r2SCAN+D3(BJ) run on LaIBr2 (Cmc2_1, No. 36), +1% uniaxial deformation along [100] finished: unit cell dimension a = 4.337 Å, cell parameter along the b axis = 13.42 Å, c = 9.564 Å, density = 5.079 g/cm³, mean NN distance = 3.085 Å, minimum first-shell distance around I = 3.304 Å